At the r2SCAN on rescaled PBEsol geometries level, a free-standing 1.4 nm thick (111) film of Ni (Fm-3m) (7 atomic layers) shows a N(EF) of 0.985 states/(eV atom).
According to r2SCAN on PBEsol geometries, Si randomly substituted for Al in RuAl (Pm-3m) (11.8 per 100 lattice sites, or 24% of the Al sites) has a N(EF) of 0.67 states/(eV atom).
According to GGA-PBEsol, Ru36Mo54N10 in the amorphous state (melt-quenched) (remark: a learned potential made the glass) has a DOS at the Fermi level of 0.81 states/(eV atom).
According to LDA on PBEsol geometries, Sn randomly substituted for Al in CuAl2 (I4/mcm) (6.2 per 100 lattice sites, or 9% of the Al sites) has a N(EF) of 0.32 states/(eV atom).